Q: What does PET-OMat-S (machine-learned potential) give for AlIn$_2$P$_2$Sb (#107)?
A: The formation energy per atom is 0.00 eV per atom.